Within PBEsol, WSi7C8 (P3m1) is found to have an atomic volume of 10.7 Å3/atom.
Ti2Ni4SnGa (P4/mmm) was studied in HSE06, where its atomic volume equals 13.4 Å3/atom.
Ta6PdPt (Pm-3) was studied in SevenNet-0 (machine-learned potential), where its atomic volume equals 17.6 Å3/atom.
AgCuIn (I4/mmm) was studied in PBEsol+D3(BJ), where its atomic volume equals 16.7 Å3/atom.
Within r2SCAN, Na2HfF6 (Immm) is found to have an atomic volume of 12.3 Å3/atom.
InGeP (P3m1) was studied in r2SCAN, where its atomic volume equals 24.8 Å3/atom.
Within PET-OMat-S (machine-learned potential), NaMg3CdP3 (Pmm2) is found to have an atomic volume of 23.0 Å3/atom.
Within PET-OMat-S (machine-learned potential), TiRu3 (Pm-3m) is found to have an atomic volume of 14.3 Å3/atom.